r²SCAN gives LaYPd₂In₄ (#38) an E_form of -0.77 eV per atom.
HSE06 predicts that Al4NPAs2 (Pmm2) (remark: doubtful: it includes the strain energy of another functional's geometry) has an E_form of -0.67 eV per atom.
mBEEF gives La₅Sn₂Ge (#55) (remark: doubtful: it includes the strain energy of another functional's geometry) an E_form of -0.77 eV per atom.
r²SCAN predicts that LaZr2Sn (Cmcm) (remark: doubtful: it includes the strain energy of another functional's geometry) has an E_form of -0.50 eV per atom.
LDA gives SrCa5Ga4P8 (C2) (remark: doubtful: it includes the strain energy of another functional's geometry) an E_form of -0.90 eV per atom.
r²SCAN gives Sc6ZnAl5 (Cmmm) an E_form of -0.49 eV per atom.
PET-MAD-S 1.6 (machine-learned potential) predicts that VMo₃ (#71) has an E_form of -0.11 eV per atom.
r²SCAN predicts that TaV₄Mo₅ (#123) has an E_form of -0.13 eV per atom.
BEEF-vdW gives Hf2ZrNbN3 (R3m) (remark: doubtful: it includes the strain energy of another functional's geometry) an E_form of -1.23 eV per atom.
r²SCAN predicts that Zr2TaGe2 (P4/mbm) has an E_form of -0.79 eV per atom.
PBEsol predicts that CuZnP₂O₇ (#15) has an E_form of -1.85 eV per atom.
vdW-DF2 gives RuBiAs (P21/c) (remark: doubtful: it includes the strain energy of another functional's geometry) an E_form of 0.11 eV per atom.